First-principles data

ZnLu₂S₄ [Fd3̄m]; r2SCAN+rVV10; volume 22.1 Å³/atom
TaZrB₄ [P6/mmm]; r²SCAN; volume 9.7 Å³/atom
Nb₄Ti₅Al₂Li₄O₂₅ [P1]; r²SCAN; volume 11.6 Å³/atom
CdTlRbS₃ [Cc]; r2SCAN+rVV10; volume 28.6 Å³/atom
CsHf₆C₂N₄F₂₁ [C2/m]; r2SCANh; volume 15.9 Å³/atom
CrMg₃Li₆Si₂O₁₂ [P1]; r2SCAN+U; volume 10.5 Å³/atom
Mg₄P₆N₁₂Te [P6₃mc]; r²SCAN; volume 14.2 Å³/atom
TlHfO(AsO4) [Pna21]; r²SCAN; volume 16.5 Å³/atom